Computed values

When the aqueous Zn(OH)(H₂O)₂-SH + H₃PO₄ reaction (Zn–S cleavage, ZnS cluster model) (3 additional explicit waters, etchant concentration 1 mol L⁻¹, via initial coordination of the entering ligand to the metal, not the lowest route located) is calculated with PBE0-D3(BJ)/SMD//B3LYP-D4 (remark: this method missed its lab check; the metal has fewer neighbors than in many solids, so may react far more easily than its film; the metal may hold too few waters; ωB97M-V's barriers on metals are below measured ones), the Gibbs energy barrier at 25 °C (largest rise from the reactants or any minimum reached first) is 67.3 kJ/mol.
We ran ωB97M-V/SMD//B3LYP-D4 on hydrolysis of SiH(GeH₃)₂–GeH₃ (a cluster mimicking SiGe) at the Si–Ge bond promoted by NH₃(aq) (adduct-free direct pathway, 1 M etchant, 3 added explicit waters) (remark: this method missed its lab check; ωB97M-V's barriers for Ge and SiGe are far above those from measured etch rates) and found that its Gibbs energy barrier at 25 °C (largest rise from the reactants or any minimum reached first) is 79.9 kJ/mol, its log10 of the Eyring rate per bond in s⁻¹ (25 °C, 1 mol/L of etchant) is -1.2 and its log10 of the second-order Eyring rate constant per bond in L mol⁻¹ s⁻¹ (25 °C, dilute limit) is -1.2.
When the aqueous cleavage of the Si-H bond of Si(OH)-H on an edge of a ten-atom cage cut from silicon and capped with H, as on a (100) face (a cluster model of silicon) by OH⁻ with N(CH3)4⁺ (3 additional explicit water molecules, 1 M preassociated etchant, associative pathway) is calculated with ωB97M-V/SMD//B3LYP-D4 (remark: this method missed its lab check), the Gibbs energy barrier at 25 °C (largest rise from the reactants or any minimum reached first) is 48.3 kJ/mol and the log10 of the Eyring rate per bond in s⁻¹ (25 °C, 1 mol/L of preassociated etchant) is 4.3.
We ran r²SCAN-D4/SMD//B3LYP-D4 on the aqueous cleavage of the Si-Si bond of Si(OH)F-Si on an edge of a ten-atom cage cut from silicon and capped with H, as on a (100) face (a cluster model of silicon) by acid hydrolysis with H3O⁺ (3 further explicit waters, etchant at 1 mol/L, an alternative to the lowest path found, direct path with no adduct) (remark: this method missed its lab check; probably too high, as the hydronium must stay beside the bond) and found that its Gibbs energy barrier at 25 °C (largest rise from the reactants or any minimum reached first) is 125.3 kJ/mol.